First-principles data

Compound, System, Theory, Remark, n_s(defect) − n_s(no defect) within the same atom's sphere
a-InGaZnO4, "Ga atom (with a share of the trapped electrons; neighbours O at 1.96, 2.05 and 2.11 Å; nearest metal Zn at 2.54 Å; 3.35 Å from the defect) at an O vacancy (charge 0; the missing O was bonded to 2 Ga and 1 Zn; nearest metals Ga at 1.1 Å, Zn at 2.1 Å, Ga at 2.8 Å, Ga at 3.0 Å and Ga at 3.2 Å)", r²SCAN, a learned potential made the glass, 0.27